First-principles data

PBE+D3(BJ) predicts that Ca2NCl (space group P-3m1) has a theoretical bandgap of 2.17 eV.
vdW-DF-C09 gives CoPt (space group Pm-3m) a theoretical bandgap of 0.00 eV. In experiments on CoPt (phase not stated), the band gap is 0 eV (metallic, no gap).
PBE0@PBE gives SnWO5 (space group Pm) a theoretical bandgap of 2.89 eV.
DFT-PBEsol gives fluorite-type cobalt disilicide (uniaxial [111] strain of -3%, laterally clamped) a theoretical bandgap of 0.00 eV.
GFN1-xTB (tight binding) predicts that B3N2P (space group Imm2) has a theoretical bandgap of 3.20 eV.
DFT-r2SCAN gives PbO (plumbous oxide) (space group Cmce) a theoretical bandgap of 2.03 eV. Measurements on PbO (α-PbO litharge, tetragonal, P4/nmm) find a band gap of 1.92 eV.
vdW-DF-C09 predicts that Mo2Pt3 (space group P-3m1) (cell parameters taken from Mo2Ru3) has a theoretical bandgap of 0.00 eV.
DFT-r2SCAN gives WO3 (tungstia) (space group Cmcm) a theoretical bandgap of 1.54 eV. Experimentally, WO3 (P21/c) has a band gap of 2.8 eV (n-type).